{"formula": "FeNi3Pt2", "sg": "Fmmm", "xc": "r²SCAN", "resistivity times mean free path along worst axis [×10⁻¹⁶ Ω m²]": 16.8, "spin polarisation of current [%]": 66}
{"formula": "monoclinic As₂GaNi₈", "sg": "C2/m", "xc": "r²SCAN", "resistivity times mean free path along worst axis [×10⁻¹⁶ Ω m²]": 15.1}
{"formula": "orthorhombic NiPtRhZr", "sg": "Pmmm", "xc": "r²SCAN", "resistivity times mean free path along worst axis [×10⁻¹⁶ Ω m²]": 18.0, "spin polarisation of current [%]": -15}
{"formula": "tetragonal AlCu₄Ge₃La₂", "sg": "P4̄m2", "xc": "r²SCAN", "resistivity times mean free path along worst axis [×10⁻¹⁶ Ω m²]": 26.1}
{"formula": "tetragonal AsB₂Ta₅", "sg": "I4/mcm", "xc": "r²SCAN", "resistivity times mean free path along worst axis [×10⁻¹⁶ Ω m²]": 27.1}
{"formula": "Y2Co5Ga2", "sg": "R-3m", "xc": "r²SCAN", "resistivity times mean free path along worst axis [×10⁻¹⁶ Ω m²]": 31.3, "spin polarisation of current [%]": 20}
{"formula": "tetragonal Al₃CuPr", "sg": "I4mm", "xc": "r²SCAN", "resistivity times mean free path along worst axis [×10⁻¹⁶ Ω m²]": 22.9}
{"formula": "tetragonal GeIr₄Zn₂Zr", "sg": "P4/mmm", "xc": "r²SCAN", "resistivity times mean free path along worst axis [×10⁻¹⁶ Ω m²]": 28.7}
{"formula": "monoclinic Cu₂La₂Mg₃", "sg": "C2/m", "xc": "r²SCAN", "resistivity times mean free path along worst axis [×10⁻¹⁶ Ω m²]": 26.6}
{"formula": "Bi2In2Se5", "sg": "P-3m1", "xc": "r2SCAN+rVV10", "resistivity times mean free path along worst axis [×10⁻¹⁶ Ω m²]": 173}
{"formula": "monoclinic FeGaRh₆", "sg": "C2/m", "xc": "r²SCAN", "resistivity times mean free path along worst axis [×10⁻¹⁶ Ω m²]": 22.9}
{"formula": "hexagonal MgPdSc", "sg": "P6̄2m", "xc": "r²SCAN", "resistivity times mean free path along worst axis [×10⁻¹⁶ Ω m²]": 29.4}
{"formula": "Y2Ni4InGa3", "sg": "P-4m2", "xc": "r²SCAN", "resistivity times mean free path along worst axis [×10⁻¹⁶ Ω m²]": 17.1}
{"formula": "orthorhombic CaRh", "sg": "Cmcm", "xc": "r²SCAN", "resistivity times mean free path along worst axis [×10⁻¹⁶ Ω m²]": 161}
{"formula": "Mg2RhIr5B2", "sg": "P4/mbm", "xc": "r²SCAN", "resistivity times mean free path along worst axis [×10⁻¹⁶ Ω m²]": 28.0}
{"formula": "trigonal Cu₄NiPt₇", "sg": "P3̄m1", "xc": "r²SCAN", "resistivity times mean free path along worst axis [×10⁻¹⁶ Ω m²]": 22.3, "spin polarisation of current [%]": 4}